Calculated properties

Q: What does DFT-PBEsol give for Ga_Sn (site 1 of 2) in Ge9 Si1 Sn2 (space group No. 156) (1-in-8 replacement) (remark: doubtful: the moment doesn't fit the electron count, so bands are partly filled on this k-mesh)?
A: The net magnetic moment of the simulation cell (spin only) is 0.524 Bohr magnetons and the maximum local spin moment is 0.024 Bohr magnetons.

Q: What does DFT-PBEsol give for Bi substituting for Sn in Cu2CdSnS3Se (space group Cm) (1 in 4) (remark: doubtful)?
A: The net magnetic moment of the simulation cell (spin only) is 0.240 Bohr magnetons and the maximum local spin moment is 0.026 Bohr magnetons.

Task: estimate the DFT (r2SCAN) result for Ga substituting for Zn in Fr2ZnSe2 (space group Ibam) (1 in 6).
Answer: net magnetic moment of the simulation cell (spin only) 0.999 Bohr magnetons and maximum local spin moment 0.221 Bohr magnetons

Q: What does DFT (LDA) give for C substituting for N (site 2 of 4) in Ga6AlN7 (space group I-4m2) (7.14% C) (remark: doubtful)?
A: The net magnetic moment of the simulation cell (spin only) is 0.400 Bohr magnetons and the maximum local spin moment is 0.211 Bohr magnetons.

Q: What does GAM give for a neutral I interstitial in KGeO6I (space group P312) (54-atom cell) (remark: doubtful: the moment doesn't fit the electron count, so bands are partly filled on this k-mesh)?
A: The net magnetic moment of the simulation cell (spin only) is 0.710 Bohr magnetons and the maximum local spin moment is 0.052 Bohr magnetons.

Q: What does DFT (r2SCAN) give for Va_Cd× in Be1 Cd1 Se2 (space group No. 122) (32-site supercell)?
A: The net magnetic moment of the simulation cell (spin only) is 2 Bohr magnetons and the maximum local spin moment is 0.294 Bohr magnetons.

Q: What does DFT-PBEsol give for Ir substituting for V (site 1 of 2) in monoclinic InVO4 (space group C2/m) (1 in 4)?
A: The net magnetic moment of the simulation cell (spin only) is 2 Bohr magnetons.

Q: What does hybrid DFT (HSE06) give for a neutral P vacancy (site 1 of 5) in InGa6P5As2 (space group R3m) (42-atom cell) (remark: doubtful)?
A: The net magnetic moment of the simulation cell (spin only) is 0.500 Bohr magnetons and the maximum local spin moment is 0.056 Bohr magnetons.

Task: estimate the DFT (r2SCAN) result for C_i× in Sn1 Te8 Ti4 (space group No. 166) (26-site supercell) (remark: doubtful: the moment doesn't fit the electron count, so bands are partly filled on this k-mesh).
Answer: net magnetic moment of the simulation cell (spin only) 0.666 Bohr magnetons and maximum local spin moment 0.474 Bohr magnetons

Q: What does DFT (r2SCAN) give for Ge_Co× (next to 7 Co and 6 Ge) in Co5 Ge3 (space group No. 65) (32-site supercell) (remark: doubtful)?
A: The net magnetic moment of the simulation cell (spin only) is 6.812 Bohr magnetons.

Q: What does WC give for Cu_i× in Ba1 F6 In1 V1 (space group No. 156) (27-site supercell)?
A: The net magnetic moment of the simulation cell (spin only) is 7 Bohr magnetons and the maximum local spin moment is 2.109 Bohr magnetons.

Q: What does DFT (r2SCAN) give for S_As in As1 Ca1 N1 Sr2 (space group No. 74) (1-in-6 replacement) (remark: doubtful)?
A: The net magnetic moment of the simulation cell (spin only) is 0.105 Bohr magnetons and the maximum local spin moment is 0.003 Bohr magnetons.